Calculated properties

Formula, Space group, System, Method, Remark, Result
tetragonal Au₂CuIn, No. 139, "(100)-oriented surface, 8.3 Å thick film", BEEF-vdW, -, N(E) within ~0.2 eV of EF 0.320 states/eV per atom
trigonal Hf₅Mo₅Ge₆, No. 150, "Al on the Ge site (AlGe) (next to 2 Ge, 5 Hf and 4 Mo), 1 out of 12", PET-OMAD-S (machine-learned potential), -, substitution energy 0.71 eV
tetragonal TiAu₂Cu, No. 123, "(110)-oriented surface, 4.2 Å thick film", DFT-r2SCAN, -, surface energy 1.37 J m⁻²
trigonal Zr₆IrSb₂, No. 157, "neutral Sb monovacancy (VSb), 27-atom cell, chemical potentials of the pure elements", DFT-r2SCAN, -, formation enthalpy 4.57 eV
monoclinic In₂GeTe₆, No. 15, -, DFT-r2SCAN, without LO-TO splitting, highest Γ-point phonon frequency 238 cm⁻¹
monoclinic Sc₃Al₃N₂O₆, No. 12, "neutral N monovacancy (VN), supercell of 28 atoms", DFT-HSE06, -, computed maximum bandgap in the neighbourhood of the Fermi energy 0.737 eV; computed HOMO-LUMO gap 0.707 eV; cell spin magnetic moment 1 Bohr magnetons; maximum spin magnetic moment on a single atom 0.192 Bohr magnetons
tetragonal Ag₂CuTiS₄, No. 121, "Sc on the Ti site (ScTi), 1 out of 4", DFT-HSE06, -, substitution energy 0.42 eV
trigonal MgHgZn₂Te₄, No. 156, "neutral Mg monovacancy (VMg), 32-atom cell, chemical potentials of the pure elements", SevenNet-l3i5 (machine-learned potential), -, formation enthalpy 2.41 eV
tetragonal CdZn₄SSe₄, No. 119, "(100)-oriented surface, 6.0 Å thick film", DFT-HSE06, -, computed direct band gap 2.566 eV
Hf2ZrSe2Te4, P3m1, "neutral Te vacancy (site 2 of 4), 36-atom cell, from the pure elements", rev-vdW-DF2, doubtful: it includes the strain energy of another functional's geometry, formation enthalpy 3.30 eV
Ti3VC2P2, P3m1, "(11-20) surface, 4.7 Å film", DFT-r2SCAN, -, average distance from each atom to its closest neighbor 2.119 Å; slab thickness d between the centres of the outermost atoms 3.707 Å; shortest interatomic distance 1.945 Å
orthorhombic HfCoAl₂, No. 63, "(001)-oriented surface, 6.6 Å thick film", DFT-HSE06, -, work function Φ 3.81 eV
monoclinic InGa₄Al₃Sb₈, No. 8, -, Hartree-Fock, -, computed maximum bandgap in the neighbourhood of the Fermi energy 5.768 eV; computed HOMO-LUMO gap 5.768 eV
inverse Heusler Fe₂CoAl, -, "(110)-oriented surface, 8.0 Å thick film", HISS, "doubtful: the cells may be in different spin or electronic states, so their differences needn't come from the stated change", N(E) within ~0.2 eV of EF 0.209 states/eV per atom; spin polarisation near the Fermi level 18.41 %; maximum spin magnetic moment on a single atom 3.160 Bohr magnetons
cubic Mg₄Hf₄CuAg₃Zn₄, No. 215, -, DFT-r2SCAN, -, enthalpy of formation -0.13 eV per atom
Mg3Au2In3Ge, Cm, -, DFT-HSE06, -, mean atomic volume 21.9 Å³/atom